Q: What does GGA-PBEsol give for Sc substituting for Pt in Pt2Sn3 (P63/mmc) (doped with 25% scandium)?
A: The DOS within ~0.4 eV of E_F is 0.402 states/eV per atom.